[OFR2] cubic BaMoO3, Na replacing Ba (NaBa), doped with 12.5% sodium: density of states within about 0.4 eV of the Fermi energy = 0.368 states/eV per atom
[PBEsol] SrPtAuIn in R3m: density of states within about 0.4 eV of the Fermi energy = 0.401 states/eV per atom
[r²SCAN+SOC] LaPd2Ge in Pnma: density of states within about 0.4 eV of the Fermi energy = 0.390 states/eV per atom
[r2SCAN] MgZr4Se8 in C2/m, S replacing Se (SSe) (site 1 of 3), 1/16 substitution: density of states within about 0.4 eV of the Fermi energy = 0.398 states/eV per atom
[r2SCAN] Mn13Si3 in Pm-3m, Mg replacing Mn (MgMn) (site 2 of 4), 1/26 substitution (remark: doubtful: the cells may be in different spin or electronic states, so their differences needn't come from the stated change): density of states within about 0.4 eV of the Fermi energy = 0.744 states/eV per atom, spin polarization ratio near the Fermi energy = -47.67 %, total magnetic moment per cell = 23.59 μB, max. atomic spin moment m_s = 3.551 μB
[optPBE-vdW] TiPt4Ni3Si8 in Pm, Co replacing Pt (CoPt) (site 2 of 4), 1/8 substitution: density of states within about 0.4 eV of the Fermi energy = 0.420 states/eV per atom
[HSE12] Ba6NO3F2 in C2/m, K replacing Ba (KBa) (site 2 of 2), 1/18 substitution: density of states within about 0.4 eV of the Fermi energy = 0.145 states/eV per atom
[HISS] MgCuSb in Cmc21, Sn replacing Sb (SnSb), 1/8 substitution: density of states within about 0.4 eV of the Fermi energy = 0.104 states/eV per atom
[PBEsol] TaMoN in P4/nmm, Sb replacing Mo (SbMo), 1/8 substitution: density of states within about 0.4 eV of the Fermi energy = 0.300 states/eV per atom
[PBEsol] U4B3C5 in Pmm2, Sc replacing U (ScU) (site 1 of 4), doped with 12.5% scandium: density of states within about 0.4 eV of the Fermi energy = 1.011 states/eV per atom
[HSE12s] Si2CGe in Pm, neutral Si vacancy (VSi) (site 8 of 8), supercell size: 32 atoms: density of states within about 0.4 eV of the Fermi energy = 0.122 states/eV per atom
[r²SCAN+SOC] In3Ga3S8 in Imm2: density of states within about 0.4 eV of the Fermi energy = 0.271 states/eV per atom
[HSE06+D3(BJ)] Zr3TiSeTe7 in P3m1: density of states within about 0.4 eV of the Fermi energy = 0.246 states/eV per atom
[HISS] CoNi2AgAl4 in P4/mmm, neutral Al-on-Co antisite, 32-atom cell: density of states within about 0.4 eV of the Fermi energy = 0.194 states/eV per atom, spin polarization ratio near the Fermi energy = -17.95 %, total magnetic moment per cell = 5.252 μB, max. atomic spin moment m_s = 1.619 μB
[BEEF-vdW] MnPtCu2 in P4/mmm, neutral Mn-on-Pt antisite defect (MnPt), supercell size: 32 atoms: density of states within about 0.4 eV of the Fermi energy = 0.450 states/eV per atom, spin polarization ratio near the Fermi energy = -40.15 %, total magnetic moment per cell = 38.71 μB, max. atomic spin moment m_s = 3.822 μB
[r²SCAN-L] ScMn4P2 in P42/mnm: density of states within about 0.4 eV of the Fermi energy = 0.872 states/eV per atom